{"formula": "tungsten(IV) sulfide (WS2)", "case": "2D slab, 180°-twisted bilayer, S-on-S stacking", "xc": "DFT-HSE06", "valence band maximum below the vacuum level [eV]": 6.1}
{"formula": "InSe", "case": "sheet, two layers, parallel, Se over In", "xc": "rev-vdW-DF2", "valence band maximum below the vacuum level [eV]": 5.9}
{"formula": "dithallium oxide (Tl2O)", "case": "2D slab", "xc": "PBEsol+D3(BJ)", "valence band maximum below the vacuum level [eV]": 4.9}
{"formula": "BiSbSe3", "case": "2D slab, bilayer, parallel stacking, Se above subsurface Se", "xc": "DFT-HSE06", "remark": "doubtful", "valence band maximum below the vacuum level [eV]": 5.7}
{"formula": "PbI2", "case": "sheet, two layers, turned 180°, I over a deeper I", "xc": "HSE03", "valence band maximum below the vacuum level [eV]": 6.7}
{"formula": "Sb2SeTe2", "case": "sheet, two layers, turned 180°, Te over Sb", "xc": "PBE+D3(BJ)", "remark": "doubtful", "valence band maximum below the vacuum level [eV]": 5.3}
{"formula": "BiSbSeTe2", "case": "2D slab, parallel bilayer, Te-on-Se stacking", "xc": "PBEsol+D3", "remark": "doubtful", "valence band maximum below the vacuum level [eV]": 5.0}
{"formula": "Sb2Se2Te", "case": "2D slab", "xc": "PBE+D3(BJ)", "remark": "doubtful", "valence band maximum below the vacuum level [eV]": 4.9}